{"compound": "ScSbSe2Te", "space_group": "R3m, no. 160", "method": "HSE03", "theoretical smallest direct gap [eV]": 1.360}
{"compound": "alpha-disodium disulfide", "system": "at 1 GPa", "method": "HSE06@PBE", "theoretical smallest direct gap [eV]": 2.814}
{"compound": "PbSb2O6-type CaSb2O6", "space_group": "P-31m", "system": "+1.6% biaxial strain in the (10-10) plane", "method": "HSEsol", "theoretical smallest direct gap [eV]": 4.679}
{"compound": "gold sesquioxide", "space_group": "Fdd2, no. 43", "method": "DFT (PBE)", "theoretical smallest direct gap [eV]": 1.097}
{"compound": "Ti2PbBaO6", "space_group": "Fm-3m, no. 225", "method": "GLLB-SC", "theoretical smallest direct gap [eV]": 3.707}
{"compound": "Cd3ZnS4", "space_group": "P-43m", "system": "+1% biaxial strain in the (001) plane, other dimensions held", "method": "DFT (PBEsol)", "theoretical smallest direct gap [eV]": 1.137}
{"compound": "TiHfSi2O8", "space_group": "P2, no. 3", "method": "PBE0", "theoretical smallest direct gap [eV]": 5.151}
{"compound": "Ga6Te3Se2S", "system": "free-standing 2D crystal, uniaxially strained by +1.5% along a shortest lattice vector", "method": "r2SCAN meta-GGA", "theoretical smallest direct gap [eV]": 1.541}